Computed values

ordered Hg0.5Zn0.5Se0.5Te0.5 (R3m) by MACE-MPA-0 (machine-learned potential) (remark: without LO-TO splitting) => highest-frequency Γ mode without LO–TO splitting 183 1/cm